low-density a-InGaZnO4 (ρ = 5.24 g/cm³), O atom (bonded to 2 Ga and 2 Zn; to 1 Ga and 2 Zn without the defect; 3.82 Å from the defect) at an O vacancy (charge +2; the missing O was bonded to 1 In, 2 Ga and 1 Zn; nearest metals Ga at 1.9 Å, Ga at 2.0 Å, Zn at 2.1 Å, In at 2.5 Å and Zn at 3.7 Å)
functional: DFT (r2SCAN)
remark: such values missed their lab check; a learned potential made the glass; includes a lasting rearrangement of the glass; the sign means little, as η is near 1
quadrupole coupling C_Q of ¹⁷O: 1.80 MHz
field-gradient asymmetry η: 0.92